At the DFT-r2SCAN level, an In atom (bonded to 5 O at 2.08 to 2.25 Å) in amorphous InGaZnO4 of low density (4.75 g/cm³) (defect-free, quenched sample 7) (remark: such values missed their lab check, which had only other elements; a learned potential made the glass) shows a ¹¹⁵In NQCC (C_Q) of 217 MHz and an EFG asymmetry parameter η of 0.73.